DFT results

According to HSE06 on r²SCAN geometries, Ti on Si's site at the Si core of the 90° Shockley partial in SiC [F-43m] (Burgers vector 1/6⟨112⟩, line along ⟨110⟩, glide plane (111), core structure: glide set, with the double-period reconstruction, one defect per 12.3 Å of line) (remark: not checked against measurements) has a stable q (core site, EF − EV = Eg/2) of 0.00 e, a stable q (bulk site, EF − EV = Eg/2) of 0.00 e and an ε(+2/0) − E_VBM,bulk at the core of 1.06 eV.